1. rhombohedral MgCd5S2Se4 in #146, indium dopant on a cadmium site (next to 1 S and 3 Se), 1 in 10: r2SCAN+D3(BJ)-ATM (remark: doubtful: the moment doesn't fit the electron count, so bands are partly filled on this k-mesh) total magnetic moment per cell 0.778 μB, max. atomic spin moment ms 0.179 μB
2. cubic V2MoCr in #225: PBEsol min. optical phonon freq. at Γ (imag. as negative) 245.2 cm^-1